Computed values

CF3C(O)O on the (211) surface of rhodium | rev-vdW-DF2 | shortest O–Rh bond length between adsorbate and surface: 2.08 Å | intramolecular O–C bond length of the adsorbed species: 1.26 Å | C–C bond length in the adsorbate: 1.55 Å | length of the longest C-F bond within the adsorbed species: 1.36 Å